Calculated properties

| crystal | symmetry | system | functional | plasma energy of the free electrons [eV] |
|---|---|---|---|---|
| ZrTi₃N | Cmcm, No. 63 | - | r2SCAN, from the optical spectrum | 2.53 |
| Pt₂Cu₃ | R-3m, No. 166 | - | r2SCAN, from the optical spectrum | 7.02 |
| ThNi₂P₂ | Pnma, No. 62 | - | r2SCAN, from the optical spectrum | 2.69 |
| Ti₄SiC₂ | Cmcm, No. 63 | wavelength: 633, thickness: 10 | r2SCAN, from the optical spectrum | 2.21 |
| ZrCoH₃ | Cmcm, No. 63 | wavelength: 633, thickness: 10 | r2SCAN, from the optical spectrum | 2.04 |
| Zr₅S₂ | C2/c, No. 15 | - | r2SCAN, from the optical spectrum | 2.23 |
| TiNiZn3 | Pm-3m | - | r2SCAN, from the optical spectrum | 2.84 |
| Ti8C3N4 | C2/m | - | r2SCAN+rVV10, from the optical spectrum | 3.72 |
| Hf₅Ge₃ | P6₃/mcm, No. 193 | - | r2SCAN, from the optical spectrum | 3.10 |
| Y3MgAl | Cmcm | wavelength: 555, thickness: 200 | PBEsol, from the optical spectrum | 2.10 |
| Hf₃InO | Cmcm, No. 63 | - | r2SCAN, from the optical spectrum | 3.02 |
| Lu₂CoGa₈ | P4/mmm, No. 123 | wavelength: 633, thickness: 10 | r2SCAN, from the optical spectrum | 5.24 |
| NbMoSe₄ | P-6m2, No. 187 | - | r2SCAN, from the optical spectrum | 2.08 |
| Fe₅CoGa₂ | Pbam, No. 55 | - | r2SCAN, from the optical spectrum | 4.09 |
| CaLaNi₂ | Amm2, No. 38 | - | r2SCAN, from the optical spectrum | 3.47 |
| Na₁₂LiTl₆ | R-3, No. 148 | - | r2SCAN+rVV10, from the optical spectrum | 2.32 |
| Sc3AsTe2 | R-3m | - | r2SCAN, from the optical spectrum | 3.39 |
| Hf₆C | P-31m, No. 162 | - | r2SCAN, from the optical spectrum | 2.43 |
| MnGa₂ | P4/mmm, No. 123 | - | r2SCAN, from the optical spectrum | 4.13 |
| BiSc₃Te₂ | Immm, No. 71 | - | r2SCAN+D4, from the optical spectrum | 4.19 |
| PaAs₂ | P4/nmm, No. 129 | - | r2SCAN+rVV10, from the optical spectrum | 3.84 |
| L12 Fe₃Ge | - | - | r2SCAN+rVV10, from the optical spectrum | 5.40 |
| SrCu₅P₃ | Cmcm, No. 63 | wavelength: 633, thickness: 10 | r2SCAN, from the optical spectrum | 3.45 |
| SrCo₂As₂ | I4/mmm, No. 139 | - | r2SCAN, from the optical spectrum | 3.21 |
| Zr₅Si₃N | P6₃/mcm, No. 193 | wavelength: 920, thickness: 10 | r2SCAN, from the optical spectrum | 2.67 |
| GaMoO₂ | P2/c, No. 13 | - | r2SCAN, from the optical spectrum | 2.57 |
| FeB | Cmcm, No. 63 | - | r2SCAN, from the optical spectrum | 5.47 |
| Y₃SnSe₂ | C2/c, No. 15 | - | r2SCAN, from the optical spectrum | 3.68 |
| Sc3AlSi2 | Immm | - | r2SCAN, from the optical spectrum | 3.26 |
| Ti4GaC2 | Cmcm | - | r2SCAN+rVV10, from the optical spectrum | 3.40 |
| Hg₅Pb | Pmmn, No. 59 | wavelength: 532, thickness: 10 | PBEsol, from the optical spectrum | 6.69 |
| Fe₃Pd₈ | I4/mmm, No. 139 | - | r2SCAN, from the optical spectrum | 6.51 |